* MoReSe<sub>4</sub> in P-6m2: vdW-DF-cx magnetization M 0.05 μB per atom
* FeCo<sub>3</sub>B<sub>4</sub> in Pm: DFT-PBEsol mean bond length between the Co site and its 7 nearest neighbours 2.093 Å